Compound, System, Functional, Remark, Mean ICOHP of the intact back bonds to Ta before the modification (surface O bonded to 1 H of the added atoms) [eV], Mean ICOHP of the intact back bonds to Ta after the modification (surface O bonded to 1 H of the added atoms) [eV]
"a rearranged form of amorphous Ta2O5 with OH, after adsorbing 6.3 HCl per nm²", 1.27 nm² cell, r²SCAN+rVV10, "a rebuilt layer, which a real surface needn't reach; from a provisional projection; one patch of a glass that a learned potential made; the starting surface has a lower form", -6.81, -4.37